Calculated properties

InSb (indium(III) antimonide), (110)-oriented slab, about 14 Å thick by DFT-LDA => ionization energy 4.68 eV
CuO (copper(II) oxide) (P4₂/mmc), (101) face, 5.0 Å film by r²SCAN (remark: doubtful: it includes the strain energy of another functional's geometry) => surface energy 0.66 J/m2
Pb2SnS2Te (P3m1), (11-20) surface, 6.5 Å film by GGA-PBEsol (remark: doubtful: it includes the strain energy of another functional's geometry) => surface energy 0.50 J/m2
bcc elemental iron (Im3̄m) by GGA-PBE => net moment 2.14 μB/atom; vs observed: saturation moment per atom 2.2 μB (bulk)